## TiAu2 (space group I4/mmm), Pd substituting for Au, 1 in 18
N12 results
remark: doubtful: it includes the strain energy of another functional's geometry
substitution energy: -0.59 eV

## AlPtW (space group #119), Ge on the Al site (next to 6 Pt and 6 W), 1 of 8 replaced
DFT-HSE06 results
substitution energy: 0.95 eV